rVV10 predicts that an isolated sheet of SnHf2Se6 (C2/m) (2 layers thick) has an EA of 5.66 eV. optB86b-vdW gives the (100) facet of PtMg2SrGe (I4mm) (6.6 Å thick film) a workfunction of 3.51 eV.